## tetragonal NaNi4Cd8 (space group No. 139), partner: Mg(0001), face: (1 0 0)
a learned potential, on a structure that it relaxed and DFT didn't results
adhesion work with the magnesium (0001) surface predicted by a machine-learned interatomic potential on its own optimized geometry, without DFT optimization: 1.80 J/m²

## tetragonal Hf2TiN3 (space group No. 139), partner: Mg(0001), face: (0 0 1)
a learned potential, on a structure that it relaxed and DFT didn't results
adhesion work with the magnesium (0001) surface predicted by a machine-learned interatomic potential on its own optimized geometry, without DFT optimization: 1.03 J/m²
wetting ratio with the magnesium (0001) surface predicted by a machine-learning force field on a geometry optimised by that force field and not by DFT: 0.80
specific interfacial energy with the (0001) face of magnesium from an ML force field (geometry optimised by the force field rather than DFT): 1.16 J/m²